First-principles data

Calculations on CsNa2CuTe2 (P4mm) with DFT-PBEsol yield a hole conductivity effective mass (directional harmonic mean) of 0.443 mₑ.
With DFT-PBEsol, we obtain for Ba$_3$ZrTi$_2$O$_9$ (Cmm2) (-0.8% biaxial strain in the (100) plane) a calculated E$_g$ (direct) of 2.422 eV.
Calculations on Ti$_2$MnOs (Fm$\bar{3}$m) (at 3 GPa) with DFT-PBEsol yield a mean density of states in a window of roughly ±0.2 eV centred on E$_F$ of 0.667 states/eV per atom, an average electron speed at the Fermi level of 4.277 10⁵ m/s, a spin polarisation of the electronic states near the Fermi level of -24.45 % and a maximum spin magnetic moment on a single atom of 0.657 Bohr magnetons.
With MACE-MPA-0 (machine-learned potential), we obtain for RuCoSi$_4$ (P4/mmm) a cell volume per atom of 14 A^3/atom.
With AM05, we obtain for tetragonal WSi2 (I4/mmm) (-2.4% uniaxial strain along [110]) a mean density of states in a window of roughly ±0.2 eV centred on E$_F$ of 0.089 states/eV per atom.
With DFT-r2SCAN, we obtain for TiSn$_2$S$_5$Se (P3m1) (on the lattice of HfSn2S5Se) a calculated E$_g$ (direct) of 0.648 eV.
With DFT-PBEsol, we obtain for Y6ScAlN8 (C2/m) a mean bond length between the Al site and its 6 nearest neighbours of 2.254 Å.
With DFT-PBE, we obtain for SnGeSi$_{10}$ (Cm) (-3.6% biaxial strain in the (010) plane, other dimensions held) a nearest-neighbor distance averaged over all atoms of 2.318 Å, a shortest Sn–X distance (X in the first shell) of 2.477 Å and a first-shell Sn bond distance (max.) of 2.508 Å.